DFT results

r2SCAN predicts that P-site Se (Se_P) (site 5 of 8) in Ga3In5P8 in Cm (1-in-24 replacement) (remark: doubtful) has a substitution energy E_sub of 0.29 eV. LDA predicts that Fe-site Co (Co_Fe) in FeO4Ti in I-4m2 (1-in-5 replacement) (remark: doubtful: it includes the strain energy of another functional's geometry) has a substitution energy E_sub of 0.69 eV. PBEsol gives Si-site Sn (Sn_Si) in AuSiSr in P-6m2 (1-in-8 replacement) (remark: doubtful) a substitution energy E_sub of -0.06 eV. MACE-MPA-0 (machine-learned potential) predicts that Tl-site Zn (Zn_Tl) in O6OsPbTl2 in R-3 (1-in-6 replacement) has a substitution energy E_sub of -0.53 eV.